Computed values

Bi₂ZrWO₈ (bismuth zirconium tungsten oxide) [C2, #5], -2.4% isotropic strain within the (010) plane / GGA-PBE / hole effective mass m_h* harmonically averaged over directions 0.632 mₑ
Pb₆S₅Se [P3̄m1, #164] / RPBE (remark: doubtful) / hole effective mass m_h* harmonically averaged over directions 0.146 mₑ
LaAlGa₂O₆ (lanthanum aluminum gallium oxide) [R3, #146] / DFT-LDA / hole effective mass m_h* harmonically averaged over directions 2.027 mₑ
LiInHf₂O₆ (lithium indium hafnium oxide) [Pmm2, #25] / GGA-PBE (remark: doubtful) / hole effective mass m_h* harmonically averaged over directions 3.893 mₑ